[DFT-HSE06] rhombohedral K₃InBr₄ (R3m, no. 160): computed smallest direct gap = 2.72 eV
[DFT-r2SCAN] PbV2O6 (C2/m): cell volume per atom = 13 Å³ per atom